Computed values

compound & space group & system & functional & result \\
\hline
Mo3S5Se & R3 & - & PBEsol+DMFT & long-time d-shell moment in the paramagnet (maximum over sites) 0.032 μ_B; maximum instantaneous local moment of a d shell 1.728 μ_B \\
chi-WCo3 & - & - & PBEsol+DMFT & long-time d-shell moment in the paramagnet (maximum over sites) 0.234 μ_B; maximum instantaneous local moment of a d shell 1.462 μ_B; mass enhancement factor 1.520 \\
Fe2Pt2Al & C2/m & - & PBEsol+DMFT & long-time d-shell moment in the paramagnet (maximum over sites) 2.224 μ_B; maximum instantaneous local moment of a d shell 2.584 μ_B \\
La2RuGaSb & P4/mmm & - & PBEsol+DMFT & long-time d-shell moment in the paramagnet (maximum over sites) 0.073 μ_B; maximum instantaneous local moment of a d shell 1.411 μ_B; mass enhancement factor 1.033 \\
MoPt2-type VPt2 & Immm & -2.25% biaxial strain in the (010) plane & PBEsol+DMFT & long-time d-shell moment in the paramagnet (maximum over sites) 0.259 μ_B; maximum instantaneous local moment of a d shell 1.891 μ_B; mass enhancement factor 1.233 \\
HfVSi2O7 & C2 & at 1.5 GPa & PBEsol+DMFT & long-time d-shell moment in the paramagnet (maximum over sites) 2.942 μ_B; maximum instantaneous local moment of a d shell 3.004 μ_B \\
TaVNi6 & Cmmm & - & PBEsol+DMFT & long-time d-shell moment in the paramagnet (maximum over sites) 0.355 μ_B; maximum instantaneous local moment of a d shell 1.928 μ_B; mass enhancement factor 1.372 \\
Ti3Ga & Pm-3m & - & PBEsol+DMFT & long-time d-shell moment in the paramagnet (maximum over sites) 0.216 μ_B; maximum instantaneous local moment of a d shell 1.672 μ_B; mass enhancement factor 1.258 \\
MoCu3 & Pm-3m & on the lattice of MoZn3 & PBEsol+DMFT & long-time d-shell moment in the paramagnet (maximum over sites) 1.854 μ_B; maximum instantaneous local moment of a d shell 2.532 μ_B \\
V4Au & I4/m & - & PBEsol+DMFT & long-time d-shell moment in the paramagnet (maximum over sites) 0.291 μ_B; maximum instantaneous local moment of a d shell 1.924 μ_B; mass enhancement factor 1.347 \\
NiPt2 & I4/mmm & - & PBEsol+DMFT & long-time d-shell moment in the paramagnet (maximum over sites) 0.363 μ_B; maximum instantaneous local moment of a d shell 1.067 μ_B; mass enhancement factor 1.457 \\
Mn2CoAl & F-43m & +1.5% shear strain between [110] and [001] & PBEsol+DMFT & long-time d-shell moment in the paramagnet (maximum over sites) 3.157 μ_B; maximum instantaneous local moment of a d shell 3.414 μ_B \\
cubic Mn2RuSn & F-43m & -0.5% biaxial strain in the (111) plane & PBEsol+DMFT & long-time d-shell moment in the paramagnet (maximum over sites) 3.631 μ_B; maximum instantaneous local moment of a d shell 3.778 μ_B \\
NiPdIn4 & P4/mmm & - & PBEsol+DMFT & long-time d-shell moment in the paramagnet (maximum over sites) 0.032 μ_B; maximum instantaneous local moment of a d shell 0.948 μ_B; mass enhancement factor 1.087 \\
SrTiO3 & P2_1/m & +1.5% uniaxial strain along [001] & PBEsol+DMFT & long-time d-shell moment in the paramagnet (maximum over sites) 0.046 μ_B; maximum instantaneous local moment of a d shell 1.197 μ_B \\
TiPt4 & I4/m & - & PBEsol+DMFT & long-time d-shell moment in the paramagnet (maximum over sites) 0.136 μ_B; maximum instantaneous local moment of a d shell 1.557 μ_B; mass enhancement factor 1.046 \\
TaRhIrAl & Pmmm & - & PBEsol+DMFT & long-time d-shell moment in the paramagnet (maximum over sites) 0.062 μ_B; maximum instantaneous local moment of a d shell 1.222 μ_B; mass enhancement factor 1.030 \\
Mn2Ge & P6_3/mmc & +4.5% shear strain between [0001] and [11-20] & PBEsol+DMFT & long-time d-shell moment in the paramagnet (maximum over sites) 3.211 μ_B; maximum instantaneous local moment of a d shell 3.441 μ_B \\
YNiHgSn2 & I-4m2 & - & PBEsol+DMFT & long-time d-shell moment in the paramagnet (maximum over sites) 0.049 μ_B; maximum instantaneous local moment of a d shell 0.928 μ_B; mass enhancement factor 1.162 \\
ε-FeSi & P2_13 & - & PBEsol+DMFT & long-time d-shell moment in the paramagnet (maximum over sites) 0.296 μ_B; maximum instantaneous local moment of a d shell 1.622 μ_B \\
ZnNbF6 & P312 & - & PBEsol+DMFT & long-time d-shell moment in the paramagnet (maximum over sites) 0.933 μ_B; maximum instantaneous local moment of a d shell 1.327 μ_B \\
Sb2CrO2S3 & I4/mmm & - & PBEsol+DMFT & long-time d-shell moment in the paramagnet (maximum over sites) 3.445 μ_B; maximum instantaneous local moment of a d shell 3.649 μ_B \\
TiPtSe3Te & P3m1 & - & PBEsol+DMFT & long-time d-shell moment in the paramagnet (maximum over sites) 0.166 μ_B; maximum instantaneous local moment of a d shell 1.473 μ_B; mass enhancement factor 1.146 \\
La2RhPtGa6 & Amm2 & - & PBEsol+DMFT & long-time d-shell moment in the paramagnet (maximum over sites) 0.040 μ_B; maximum instantaneous local moment of a d shell 1.158 μ_B; mass enhancement factor 1.016 \\
Ta2Ni & P4/nmm & - & PBEsol+DMFT & long-time d-shell moment in the paramagnet (maximum over sites) 0.060 μ_B; maximum instantaneous local moment of a d shell 1.043 μ_B; mass enhancement factor 1.079 \\
B20 NiSi & P2_13 & - & PBEsol+DMFT & long-time d-shell moment in the paramagnet (maximum over sites) 0.000 μ_B; maximum instantaneous local moment of a d shell 0.963 μ_B; mass enhancement factor 1.117 \\
Ti3InO & Pm-3m & - & PBEsol+DMFT & long-time d-shell moment in the paramagnet (maximum over sites) 0.461 μ_B; maximum instantaneous local moment of a d shell 1.679 μ_B; mass enhancement factor 1.510 \\
WTi3C4 & P-6m2 & - & PBEsol+DMFT & long-time d-shell moment in the paramagnet (maximum over sites) 0.144 μ_B; maximum instantaneous local moment of a d shell 1.519 μ_B; mass enhancement factor 1.093 \\
Co3Ni & Pm-3m & at 3 GPa & PBEsol+DMFT & long-time d-shell moment in the paramagnet (maximum over sites) 0.915 μ_B; maximum instantaneous local moment of a d shell 1.648 μ_B; mass enhancement factor 2.517 \\
TiMn2Ga & Fm-3m & +2.4% biaxial strain in the (001) plane, other dimensions held & PBEsol+DMFT & long-time d-shell moment in the paramagnet (maximum over sites) 2.289 μ_B; maximum instantaneous local moment of a d shell 2.895 μ_B \\
Ca2RuGaN & P4/mmm & - & PBEsol+DMFT & long-time d-shell moment in the paramagnet (maximum over sites) 0.104 μ_B; maximum instantaneous local moment of a d shell 1.505 μ_B; mass enhancement factor 1.086 \\
MnFe2Co3 & P4/mmm & +2.4% biaxial strain in the (110) plane, other dimensions held & PBEsol+DMFT & long-time d-shell moment in the paramagnet (maximum over sites) 3.541 μ_B; maximum instantaneous local moment of a d shell 3.703 μ_B \\